## TiO₂-II, Bi at the Ti position, site fraction 1/8
DFT (PBEsol) results
energy of substitution: 7.08 eV

## A15 SnTa₃, Nb at the Ta position, site fraction 1/24
MACE-MPA-0 (machine-learned potential) results
energy of substitution: -0.18 eV

## alpha-MnS (Fm-3m), As substituting for S, 1 in 16
DFT (PBE) results
remark: not the ground state
energy of substitution: 0.92 eV

## Ga₃As₂Sb (P3m1, no. 156), Ge at the Sb position (site 2 of 2), site fraction 1/6
PBE+D3 results
remark: doubtful: it includes the strain energy of another functional's geometry
energy of substitution: 0.30 eV

## ordered Zr₀.₅Ti₀.₅O₂ (Pmc2₁, no. 26), P at the O position (next to 1 Ti and 2 Zr), site fraction 1/16
DFT (PBEsol) results
energy of substitution: 6.51 eV

## ordered YSc₀.₅In₀.₅N₂ (R-3m, no. 166), Sn at the Sc position, site fraction 1/4
DFT (PBE) results
remark: doubtful: it includes the strain energy of another functional's geometry
energy of substitution: 5.30 eV

## ordered Sc₀.₆Al₀.₄N (R-3m, no. 166), Sn at the Al position, site fraction 1/8
DFT (PBE) results
remark: doubtful: it includes the strain energy of another functional's geometry
energy of substitution: 4.19 eV

## SnC₃O₈ (C2, no. 5), B at the C position (site 2 of 2), site fraction 1/6
DFT (PBEsol) results
energy of substitution: -2.73 eV

## WTaS₄, vanadium at the Ta position in a sheet, site fraction 1/6
DFT (r2SCAN) results
energy of substitution: 0.66 eV

## Ta6Ni16Si7 (Fm-3m), Ge substituting for Si (site 1 of 2), 1 in 7
PET-OMat-S (machine-learned potential) results
energy of substitution: 1.13 eV

## ZnMg₃N (R-3m, no. 166), In at the Zn position, site fraction 1/7
DFT (PBE) results
energy of substitution: -0.06 eV

## Mo₂W (P-3m1, no. 164), Cr at the W position, site fraction 1/9
DFT (PBEsol) results
energy of substitution: 0.34 eV

## TaTiSi₄ (F222, no. 22), Ge at the Si position (14-fold site), site fraction 1/24
optB86b-vdW results
remark: doubtful: it includes the strain energy of another functional's geometry
energy of substitution: 0.36 eV

## AlNbHfC (P-3m1, no. 164), B at the C position (next to 6 Nb), site fraction 1/8
DFT (LDA) results
remark: doubtful: it includes the strain energy of another functional's geometry
energy of substitution: 0.44 eV

## In2GaAl3N6 (P3m1), Ge substituting for N (site 6 of 6), 1 in 18
DFT (r2SCAN) results
energy of substitution: 5.10 eV

## ordered Zr₀.₂₅Ti₀.₇₅Si (Cmc2₁, no. 36), Al at the Si position (site 3 of 3), site fraction 1/16
AM05 results
remark: doubtful: it includes the strain energy of another functional's geometry
energy of substitution: 1.11 eV

## Zn₃P₂S₈ (P-4n2, no. 118), Al at the Zn position (site 2 of 2), site fraction 1/6
RPBE+D3 results
remark: doubtful: it includes the strain energy of another functional's geometry
energy of substitution: 0.75 eV

## BiSbSe2Te (Cm), P substituting for Se (site 1 of 4), 1 in 12
r2SCAN+D3(BJ) results
energy of substitution: 1.51 eV

## InPt₅As (P4/mmm, no. 123), Sn at the In position, site fraction 1/4
PET-OMat-S (machine-learned potential) results
energy of substitution: 0.14 eV

## CuSe2 (Pnnm), Ag substituting for Cu, 1 in 8
PET-MAD-S 1.6 (machine-learned potential) results
energy of substitution: 0.21 eV

## C (Ia-3, no. 206), substitutional Ga dopant, site fraction 1/32
SCAN results
remark: doubtful: it includes the strain energy of another functional's geometry
energy of substitution: 6.88 eV

## ordered Hf₀.₅Zr₀.₅O₂ (I-4m2, no. 119), Ta at the Hf position, site fraction 1/5
DFT (PBE) results
remark: doubtful: it includes the strain energy of another functional's geometry
energy of substitution: 3.33 eV

## ordered CoGe₀.₂₅Si₀.₇₅ (R3, no. 146), Ni at the Co position (next to 6 Co, 1 Ge and 6 Si), site fraction 1/16
MACE-MPA-0 (machine-learned potential) results
energy of substitution: 0.18 eV

## ordered TiCoSb₀.₂₅As₀.₇₅ (P-43m, no. 215), Nb at the Ti position (site 1 of 2), site fraction 1/8
r2SCAN+SOC results
remark: doubtful: it includes the strain energy of another functional's geometry
energy of substitution: 1.46 eV

## SrLi₂GeS₄ (I-42m, no. 121), Ga at the Ge position, biaxial ε_∥ = +0.8% on (001), doping level 1/4
PET-OMat-S (machine-learned potential) results
remark: doubtful: it relaxed to a cell whose proportions differ from the given one's by over 8%
energy of substitution: 0.44 eV

## Pt3NiGeSi3 (Pm), Ga substituting for Si (next to 2 Ge, 1 Ni and 5 Pt), 1 in 12
DFT (PBEsol) results
energy of substitution: -0.19 eV

## AlGa₂As₃ (P3m1, no. 156), Fe at the Ga position (site 1 of 2), site fraction 1/8
DFT (LDA) results
remark: doubtful: it includes the strain energy of another functional's geometry
energy of substitution: 2.22 eV

## SrHBr (P4/nmm, no. 129), Te at the Br position, site fraction 1/16
rVV10 results
remark: doubtful: it includes the strain energy of another functional's geometry
energy of substitution: 3.31 eV

## HgCd₂SeTe₂ (P3m1, no. 156), As at the Se position, site fraction 1/4
LAK results
remark: doubtful: it includes the strain energy of another functional's geometry
energy of substitution: 1.93 eV

## Ga₂Sr (P6/mmm, no. 191), Ba at the Sr position, site fraction 1/8
DFT (PBE) results
energy of substitution: 0.09 eV

## Mg4GeSiO8 (Ima2), Na substituting for Mg (site 1 of 4), 1 in 8
DFT (PBE) results
energy of substitution: 4.41 eV

## hexagonal MoTe₂, As at the Te position, site fraction 1/16
PET-OMat-S (machine-learned potential) results
remark: doubtful: it includes the strain energy of another functional's geometry
energy of substitution: 0.62 eV